Calculated properties

Cu2FeSSe2 in P3m1 by PET-OMat-S (machine-learned potential) (remark: without LO-TO splitting) => highest zone-center phonon 297 cm⁻¹
LiNbNCl in P-6m2 by DFT-PBEsol (remark: doubtful: the k-mesh, or the interpolation on it, may be too coarse) => density of states within about 0.2 eV of the Fermi level 0.525 states/eV per atom
barium metatitanate in Pm-3m, on the lattice of BaSnO3 by DFT (LDA) => shear modulus (Hill average) 87.71 GPa, Young's modulus (Hill average) 209.1 GPa, elastic constant C11 200.9 GPa, elastic constant C12 69.16 GPa, elastic constant C44 106.2 GPa; vs experimental value: unstrained BaTiO3 (P4mm): shear modulus 38 GPa (ceramic, 298 K, about 99% dense, ultrasonic); unstrained BaTiO3 (cubic, Pm-3m): Young's modulus 120 GPa (ceramic, above Tc), C11 214 GPa, C12 140 GPa, C44 108 GPa (single crystal, paraelectric phase)
Co3PtSi4 in R3, +2.4% shear strain between [0001] and [1-100] by MACE-MPA-0 (machine-learned potential) => energy relative to the unstrained cell 1.573 meV/atom, shear stress 1.802 GPa
ordered Ge0.5Sn0.5O2 in C2 by DFT-PBEsol => electron effective mass 0.50 electron masses
ordered Hf0.5Zr0.5O2 in P-4m2, +2% biaxial strain in the (001) plane by DFT-PBEsol (remark: without LO-TO splitting) => highest zone-center phonon 640 cm⁻¹
geikielite (magnesium titanium trioxide), -3% uniaxial strain along [11-20], other dimensions held by rigid-ion Morse (force field) => energy relative to the unstrained cell 10.10 meV/atom, uniaxial stress, positive in tension -10.44 GPa
Cr3Si-type Nb3Sb, +1% biaxial strain in the (111) plane by DFT-PBEsol => density of states within about 0.2 eV of the Fermi level 0.595 states/eV per atom, energy relative to the unstrained cell 3.210 meV/atom, mean in-plane stress, positive in tension 2.829 GPa
Cu4V3MnO8 in R-3m by PBE+U => formation energy -1.52 eV per atom
In4GaAlN6 in P3m1, +2% uniaxial strain along [11-20], other dimensions held by DFT-PBE => hole mass (harmonic mean over directions) 0.151 m_e
In7AlN8 in Pm by GFN1-xTB (tight binding) (remark: without LO-TO splitting) => highest zone-center phonon 477 cm⁻¹
hcp aluminium in P63/mmc by SevenNet-l3i5 (machine-learned potential) => bulk modulus 74 GPa; vs experimental value: Al (Fm-3m): bulk modulus 75 GPa (pure, soft)
BaSr2Ti3O9 in P4/mmm by DFT (LDA) => theoretical band gap 1.74 eV
Gd2CuGe2O8 in Cm by PBE+U => magnetic moment 0.00 μB per atom
Rb2AgSbCl6 in Fm-3m, -1.2% biaxial strain in the (111) plane by PBE0@PBE => theoretical band gap 2.89 eV
ordered Sn0.25Ge0.75 in P-3m1 by DFT-PBEsol => lowest optical phonon at the zone centre (negative if imaginary) 35.96 cm⁻¹
magnesium zirconium trioxide in P4mm by PBEsol+U => volume 13.9 Å³ per atom
K2PdC2 in P-3m1 by DFT-PBEsol => volume 23.5 Å³ per atom
GaInAl2N4 in P2/m by AM05 => theoretical smallest direct gap 1.561 eV
gadolinium orthoaluminate in P3m1 by SevenNet-0+D3(BJ) (machine-learned potential) (remark: without LO-TO splitting) => highest zone-center phonon 725 cm⁻¹
Y3Ru in Pnma, -1% biaxial strain in the (001) plane by PET-MAD-S 1.6 (machine-learned potential) => volume 26.6 Å³ per atom
In2GaAl2P5 in Cm by HSE06@PBE => theoretical smallest direct gap 2.243 eV
ReMoO6 in Cmmm, -1.5% biaxial strain in the (100) plane by DFT-PBE => longest distance from Mo to its first shell of neighbours 1.912 Å, strain normal to the (100) plane 0.516 %
WZrSi2O8 in Pm by CHGNet 0.3.0 (machine-learned potential) (remark: without LO-TO splitting) => highest zone-center phonon 882 cm⁻¹